DD-PBE0 on HSE06 geometries gives the Be-P pair (Be_Si–P_C) in 4H-SiC (space group P63mc) (4H polytype, charge 0, spin 1/2, on the hexagonal site of Si and the quasi-cubic site of C, about C1 symmetry, nucleus: C with 4 Si at 1.88 to 1.90 Å, 5.97 Å from the atom with the most spin) an isotropic HFCC for ¹³C of 9.76 MHz, a dipolar ¹³C hyperfine coupling constant T (A∥ = a_iso + 2T) of 4.52 MHz and a net spin within the atom's Voronoi cell of 0.042 electrons. HSE06 hybrid DFT gives a substitutional Os dopant (Os_C) in cubic diamond (C) (charge -1, spin 1/2, about C3v symmetry, nucleus: C with 4 C at 1.54 to 1.56 Å, 3.08 Å from the atom with the most spin, mean of 3 alike) an isotropic HFCC for ¹³C of 13.5 MHz, a dipolar ¹³C hyperfine coupling constant T (A∥ = a_iso + 2T) of 0.56 MHz, a net spin within the atom's Voronoi cell of 0.006 electrons, a spin-up minus spin-down s occupation in the atom's PAW sphere of 0.002 electrons and a l = 1 component of the spin population in the atom's PAW sphere of 0.001 electrons.